Computed values

Formula, System, Functional, Remark, "Ga 1s binding energy shift without final-state effects, relative to the Ga average in the defect-free film [eV]", Defect-induced initial-state shift in the Ga 1s binding energy of the same atom [eV]
amorphous InGaZnO4, "Ga atom (bonded to 4 O; 3.30 Å from the defect) at an O vacancy holding one H (charge +1; as H on metal; the missing O was bonded to 1 Ga and 2 Zn; nearest metals Ga at 1.7 Å, Zn at 2.2 Å, Zn at 2.3 Å, Ga at 3.2 Å and Ga at 3.4 Å)", r2SCAN meta-GGA, "not checked against measurements; a learned potential made the glass; without the cell's charged background, about 0.2 eV higher per unit of positive charge; with the core hole its sign may differ", -0.03, 0.17